At the WC level, the tungsten molybdenum chromium nitride W₂MoCrN₄ in P3̄m1 (remark: doubtful) shows a mean density of states in a window of roughly ±0.4 eV centred on E_F of 0.501 states/eV per atom.
At the MACE-MPA-0 (machine-learned potential) level, Zr substituting for Hf in HfNb3C4 in R-3m (1 in 4) shows a substitution energy of 0.30 eV.
According to DFT (LDA), a Pb_{Hg} center in Mg₂Hg intermetallic in Pnma (1 in 8) has a mean density of states in a window of roughly ±0.4 eV centred on E_F of 0.335 states/eV per atom.
At the DFT-PBE level, a (112̄0)-oriented θ-TaN surface (8.8 Å film) (remark: doubtful: it includes the strain energy of another functional's geometry) shows a surface energy per unit area of 3.13 J m⁻².